Computed values

compound & symmetry & functional & frequency of ⁵¹V's highest NQR line [MHz] \\
\hline
Nb2VRu3 & Pmma & r²SCAN+rVV10 & 0.35 \\